First-principles data

We ran GGA-PBEsol on ordered Ba₀.₇₅Sr₀.₂₅O (No. 38) (remark: doubtful: the cell and its end members may not have kept one structure) and found that its formation energy referenced to the P42/mnm phases of BaO and SrO is 6.646 meV/atom.